DFT results

tetragonal Ba3PbCl4F4 in P4mm, element: Cl, site: Cl2 / BSE on r²SCAN / BSE core-exciton binding energy of the first Cl K-edge peak: -1.4 eV / Cl K-edge XLD: 0.12 Mb